First-principles data

r2SCAN run on amorphous InGaZnO₄ cooled from the melt at 270 K/ps, Ga atom (bonded to 4 O; 3.63 Å from the defect) at an O vacancy (charge +2; the missing O was bonded to 1 Ga and 2 Zn; nearest metals Ga at 2.0 Å, Ga at 3.0 Å, Zn at 3.0 Å, Zn at 3.0 Å and Ga at 3.1 Å) (remark: not checked against measurements; a learned potential made the glass; includes a lasting rearrangement of the glass; without the cell's charged background, about 0.2 eV higher per unit of positive charge; with the core hole its sign may differ) finished: initial-state contribution to the Ga 1s binding energy shift from the average over Ga atoms in the defect-free film = 0.07 eV, change in the atom's initial-state Ga 1s binding energy on introducing the defect = -0.16 eV